Computed values

interstitial N at the asymmetric 52.2° grain boundary (3 -4 0)/(2 -11 10) (Σ75) in bcc Mo, site ranked 18 of 147 from the most stable by a learned potential, 0.67 solute atoms per nm² by RPBE (remark: not checked against measurements) -> segregation energy from its most stable site in bulk Mo (negative if bound) -1.42 eV